DFT results

Formula & Space group & Case & Functional & Result \\
\hline
LaY2RhPd2Al3 & Amm2 & uniaxial strain ∥ [001]: +3% & WC & density of states within about 0.2 eV of the Fermi energy 0.686 states/eV per atom \\
C5H4Br2OS2 & C2/c & pressure: 4 GPa & HLE16 & electron band mass 1.47 m₀ \\